DFT results

Q: What does rSCAN give for a neutral native oxygen interstitial in KAgCO3 (potassium silver carbonate) (space group Pcca, No. 54) (pure-element reservoirs, 24-atom supercell) (remark: doubtful: it includes the strain energy of another functional's geometry)?
A: The formation energy is 1.74 eV.